First-principles data

We ran TM on Hf2FeSi in Pmmn, #59 (remark: doubtful: it includes the strain energy of another functional's geometry) and found that its enthalpy of formation is -0.60 eV atom⁻¹.